Compound; System; Functional; Minimum Cu–Cu bond length [Å]; Cu-Cu bond length (max) [Å]; d(Cu–N_ads) [Å]
bare Cu(100) surface; "surface Cu atom (bonded to 8 Cu, and to N of the adsorbate; 0.1 Å above the adsorbate-free surface's top heavy atom; one of 4 alike) beside adsorbed atomic N, adsorbate coverage of 0.99 per nm²"; r²SCAN+rVV10; 2.48; 2.62; 1.89